First-principles data

Task: estimate the DFT (r2SCAN) result for La3Au2Sn4 [C2/m].
Answer: reflectance (450 nm) 47 %, reflectance (550 nm) 45 %, reflectance (633 nm) 47 % and reflectance (650 nm) 48 %

Q: What does DFT (r2SCAN) give for Nb [P63/mmc]?
A: The reflectance (450 nm) is 61 %, the reflectance (550 nm) is 65 %, the reflectance (633 nm) is 64 % and the reflectance (650 nm) is 64 %.

Q: What does DFT (r2SCAN) give for V<sub>6</sub>MnNi [Pm-3, No. 200]?
A: The reflectance (450 nm) is 58 %, the reflectance (550 nm) is 66 %, the reflectance (633 nm) is 68 % and the reflectance (650 nm) is 69 %.

Q: What does DFT (r2SCAN) give for Ca3Ir4Ga4 [I-43m]?
A: The reflectance (450 nm) is 44 %, the reflectance (550 nm) is 45 %, the reflectance (633 nm) is 45 % and the reflectance (650 nm) is 52 %.

Task: estimate the DFT (r2SCAN) result for Sc<sub>2</sub>PdGa<sub>3</sub> [Fmmm, No. 69].
Answer: reflectance (450 nm) 45 %, reflectance (550 nm) 49 %, reflectance (633 nm) 55 % and reflectance (650 nm) 56 %

Task: estimate the DFT (r2SCAN) result for Y<sub>2</sub>Ir<sub>3</sub>PdGa<sub>4</sub> [P-4m2, No. 115].
Answer: reflectance (450 nm) 56 %, reflectance (550 nm) 53 %, reflectance (633 nm) 52 % and reflectance (650 nm) 54 %

Q: What does DFT (r2SCAN) give for YPtZn [P-62m, No. 189]?
A: The reflectance (450 nm) is 46 %, the reflectance (550 nm) is 49 %, the reflectance (633 nm) is 56 % and the reflectance (650 nm) is 57 %.

Q: What does DFT (r2SCAN) give for Sr<sub>2</sub>IrPt<sub>3</sub>Sb<sub>4</sub> [P-4m2, No. 115]?
A: The reflectance (450 nm) is 36 %, the reflectance (550 nm) is 47 %, the reflectance (633 nm) is 51 % and the reflectance (650 nm) is 53 %.

Q: What does DFT (r2SCAN) give for Cr<sub>4</sub>Al<sub>3</sub> [I4/mmm, No. 139]?
A: The reflectance (450 nm) is 52 %, the reflectance (550 nm) is 52 %, the reflectance (633 nm) is 54 % and the reflectance (650 nm) is 54 %.

Q: What does DFT (r2SCAN) give for HfNb<sub>5</sub>Mo<sub>6</sub> [Immm, No. 71]?
A: The reflectance (450 nm) is 55 %, the reflectance (550 nm) is 54 %, the reflectance (633 nm) is 56 % and the reflectance (650 nm) is 57 %.

Task: estimate the DFT (r2SCAN) result for ordered Hf<sub>2</sub>In<sub>2.5</sub>Al<sub>0.5</sub> [P4/m, No. 83].
Answer: reflectance (450 nm) 52 %, reflectance (550 nm) 50 %, reflectance (633 nm) 52 % and reflectance (650 nm) 52 %

Q: What does DFT (r2SCAN) give for YB2C2 [I4/mcm]?
A: The reflectance (450 nm) is 27 %, the reflectance (550 nm) is 21 %, the reflectance (633 nm) is 24 % and the reflectance (650 nm) is 24 %.

Q: What does r2SCAN+rVV10 give for CsYbAlTe<sub>3</sub> [Cmcm, No. 63]?
A: The reflectance (450 nm) is 21 %, the reflectance (550 nm) is 19 %, the reflectance (633 nm) is 19 % and the reflectance (650 nm) is 19 %.

Task: estimate the DFT (r2SCAN) result for Au<sub>2</sub>GeBi [Pmmn, No. 59].
Answer: reflectance (450 nm) 63 %, reflectance (550 nm) 71 %, reflectance (633 nm) 71 % and reflectance (650 nm) 71 %

Task: estimate the DFT (r2SCAN) result for La<sub>2</sub>AgAuSn<sub>2</sub> [P3m1, No. 156].
Answer: reflectance (450 nm) 53 %, reflectance (550 nm) 51 %, reflectance (633 nm) 60 % and reflectance (650 nm) 61 %

Task: estimate the DFT (r2SCAN) result for Ti<sub>4</sub>AlCN<sub>2</sub> [P6<sub>3</sub>/mmc, No. 194].
Answer: reflectance (450 nm) 47 %, reflectance (550 nm) 57 %, reflectance (633 nm) 54 % and reflectance (650 nm) 54 %